Task: estimate the HSE06 result for the complex formed by a Hf atom occupying an Al lattice site and a Hf atom occupying an Al lattice site in 2H-aluminium nitride (charge +1, spin 1/2, about Cs symmetry, nucleus: Al with 4 N at 1.85 to 1.90 Å, 3.24 Å from the atom with the most spin) (remark: the isotropic part lacks core polarization).
Answer: a_iso(²⁷Al) 13.2 MHz and ²⁷Al anisotropic hyperfine constant b (A∥ = a + 2b) 0.94 MHz

Task: estimate the r2SCAN on HSE06 geometries result for the complex formed by a Hf atom occupying an Al lattice site and a Zr atom occupying an Al lattice site in α-aluminum(III) oxide (charge -1, spin 1/2, about C1 symmetry, nucleus: Al with 6 O at 1.82 to 1.99 Å, 3.5 Å from the atom with the most spin) (remark: the isotropic part lacks core polarization).
Answer: a_iso(²⁷Al) 23.3 MHz and ²⁷Al anisotropic hyperfine constant b (A∥ = a + 2b) 0.40 MHz